NiAl (110) surface, bare before adsorption, with 4.3 × 10¹⁴ I atoms/cm² adsorbed (0.92 nm² slab cell) was studied in r2SCAN+rVV10 (remark: from a provisional projection), where its mean ICOHP of the intact Al–Ni back bonds before modification, for surface Al bonded to 1 I of the added atoms equals -1.42 eV and its mean ICOHP per intact Al–Ni back bond in the modified surface, surface Al carrying 1 added I equals -1.37 eV. Within r2SCAN+rVV10, initially clean Ni(111) after adsorption of 28.9 H atoms per nm² (0.62 nm² slab cell) (remark: from a provisional projection) is found to have an initial mean ICOHP of intact Ni–Ni backbonds, surface Ni later bonded to 1 added H of -1.01 eV and a back-bond strength as mean ICOHP after modification, intact Ni–Ni bonds of surface Ni bonded to 1 added H of -0.93 eV.